{"compound": "tetragonal ZrO2(100) with a cubic GaSb(110) overlayer", "method": "r2SCAN+rVV10", "work of separation [J m-2]": 0.79, "smallest cross-interface atomic separation [Å]": 1.82, "interfacial dipole shift [eV]": 1.42}
{"compound": "Fm-3m Au(100) on P4/nmm CaHI(001)", "method": "r2SCAN+rVV10", "remark": "this method failed a lab check: work of separation", "work of separation [J m-2]": 0.44}